Simulation summary

Task: estimate the r2SCAN result for ScPt5Sb (P4/mmm).
Answer: compression modulus 193 GPa

Task: estimate the r2SCAN result for Y6Ni2Zn (Immm).
Answer: compression modulus 59 GPa